First-principles data

crystal; space group; functional; result
C4H12AgCsN2O8S4; C2/c; r²SCAN+rVV10; "effective mass of electrons along the crystallographic b axis 0.78 mₑ; electron effective mass along the c axis 0.91 mₑ; effective mass of electrons normal to the (100) plane 1.1 mₑ"
HMnO9Sr2V2; P21; r²SCAN+U; "average Bader volume of Sr 16.8 Å³; average Bader volume of Mn 7.8 Å³; average Bader volume of V 7.3 Å³; average Bader volume of O 14.6 Å³; average Bader volume of H 1.3 Å³"
C8H10N4Se2; C2/c; r²SCAN+rVV10; "shear modulus of elasticity 7.3 GPa; elastic modulus 18.6 GPa; ν 0.27; D_calc 2.10 g/cm^3; incompressibility K 12.8 GPa; universal anisotropy 1.4"
Br6EuFr2Li; Fm-3m; r²SCAN+rVV10; absolute local spin moment on Eu including SOC 6.23 Bohr magnetons